{"compound": "Ge₄SeS₃", "space_group": "P1̄", "system": "titanium at the germanium position (TiGe), an ordered alloy, on the 2i site with 3 S neighbours at a mean 2.44 Å", "method": "r2SCAN+rVV10", "remark": "the spin is unsure", "μ_Ti in the PAW sphere at defect charge state q = -2 [Bohr magnetons]": 1.30}